First-principles data

[r2SCAN+rVV10] near-interface V_O, amorphous SiO2 on 1L MoS2, 7.5 Å into the amorphous SiO2 from interface 1, at a site bonded to 2 Si (remark: one site in one model; one charge is only metastable; includes a wider rearrangement of the stack; not converged with the cell's size; the same calculation in HSE06 missed its lab check): trap level Et(+2/0) measured from EV of the MoS2 monolayer = -0.28 eV